Crystal  Case  Functional  Remark  Binding energy Eb of the hafnium 4f7/2 level with respect to the vacuum level of the surface without adsorbates (calibrated to one measured line) [eV]
bare monoclinic HfO2(001)  surface Hf atom (bonded to 4 O, and to 2 O of the adsorbate; 0.8 Å below the adsorbate-free surface's top heavy atom) beside reacted H2O2 (split into HO2 (on Hf) and H (on O)), coverage 0.95 per nm²  r2SCAN ΔSCF on r2SCAN+rVV10 geometries  its lab check passed, but had no case like this; the surface is metastable, as it has a lower form; its calibration, in a metal, may not carry over; other products may be lower; less sure for a transition metal in a compound  21.99